DFT results

- 33R-SiC (#160), +1.5% [11$\bar{2}$0] uniaxial strain: PBEsol calculated smallest direct gap 2.969 eV; vs lab value: unstrained SiC (3C, F-43m): smallest direct gap 6.0 eV (298 K)
- monoclinic NaOH (P21/m), +1.6% uniaxial strain along [001], other dimensions held: HSE06@PBE calculated smallest direct gap 4.528 eV
- ScYN$_{2}$ (#156): GW (G0W0@PBE) calculated smallest direct gap 2.849 eV
- Cu$_{6}$SnMoS$_{8}$ (#6), biaxial ε$_{∥}$ = +0.5%, (001) plane: PBEsol (remark: doubtful: the gap is so narrow that the bands may be crossed or inverted) calculated smallest direct gap 0.520 eV
- Ga2CS (P3m1), +3% biaxial strain in the (0001) plane: HSE06@PBE calculated smallest direct gap 1.643 eV
- ordered WS$_{1.5}$Se$_{0.5}$, sheet: PBE0@PBE calculated smallest direct gap 2.930 eV
- Zn$_{3}$SeTe$_{2}$ (#119): PBEsol calculated smallest direct gap 1.026 eV
- ordered Ga$_{0.25}$Al$_{0.75}$As (#8), under +1.5% shear between [001] and [010]: HSE06@PBE calculated smallest direct gap 1.720 eV; vs lab value: unstrained Ga0.25Al0.75As (alloy, F-43m): smallest direct gap 2.42 eV (300 K, Schottky barrier photoresponse)